Calculated properties

| Compound | Space group | System | Method | Result |
|---|---|---|---|---|
| D022 NbAl3 | I4/mmm | - | SCAN+rVV10 | electronic density of states near the Fermi level (within about 0.4 eV) 0.164 states/eV per atom |
| Ta2Ni3 | P4/nmm | - | r2SCAN | electronic density of states near the Fermi level (within about 0.4 eV) 0.465 states/eV per atom |
| tetragonal HfTiW4N2 | P4mm | superlattice period 1 + 1 | rev-vdW-DF2 | electronic density of states near the Fermi level (within about 0.4 eV) 0.588 states/eV per atom |
| trigonal Hf2Ni3CuGa2 | P3m1 | - | LAK | electronic density of states near the Fermi level (within about 0.4 eV) 0.408 states/eV per atom |
| cubic Ti2FeIr | Fm-3m | - | WC | electronic density of states near the Fermi level (within about 0.4 eV) 0.688 states/eV per atom; spin polarization near the Fermi level 43.97 %; maximum spin magnetic moment on a single atom 1.133 Bohr magnetons; E_MCA (positive: easy axis, negative: easy plane) 0.000 meV atom⁻¹; volumetric magnetocrystalline anisotropy Kmc (positive for easy axis, negative for easy plane) 0.000 MJ/m³; orbital magnetic moment of the most magnetic element 0.011 Bohr magnetons |
| orthorhombic VPdPt | Pmmn | superlattice period 2 + 2 | HSEsol+SOC | electronic density of states near the Fermi level (within about 0.4 eV) 0.524 states/eV per atom |
| triclinic Co2V2Se3S3 | P-1 | superlattice period 2 + 2 | optPBE-vdW | electronic density of states near the Fermi level (within about 0.4 eV) 0.670 states/eV per atom |
| monoclinic Sc2Fe2CoAl | C2/m | - | PBEsol | electronic density of states near the Fermi level (within about 0.4 eV) 0.870 states/eV per atom; spin polarization near the Fermi level -18.26 %; maximum spin magnetic moment on a single atom 1.620 Bohr magnetons |